First-principles data

Crystal & Symmetry & experimental value & Functional & Result \\
\hline
orthorhombic silver chromate & - & - & HSE06 & calculated smallest direct band-gap energy E$_{g}$,dir 2.55 eV \\
cesium ruthenate & No. 62 & - & HSE06 & calculated smallest direct band-gap energy E$_{g}$,dir 2.70 eV; calculated band gap with SOC 2.68 eV \\
rock-salt GaN & Fm-3m & GaN (P63mc): density = 6.1 g/cm³ (298 K); GaN (hexagonal, P63mc): band gap = 3.5 eV (0 K) & r²SCANh & calculated smallest direct band-gap energy E$_{g}$,dir 4.24 eV; crystallographic density D$_{x}$ 7.49 g/cm³; energy relative to competing phases 477 meV/atom \\
Bi$_{6}$O$_{8}$S & No. 148 & - & HSE06 & calculated smallest direct band-gap energy E$_{g}$,dir 3.22 eV; calculated band gap with SOC 2.70 eV; crystallographic density D$_{x}$ 8.11 g/cm³; energy relative to competing phases 43 meV/atom \\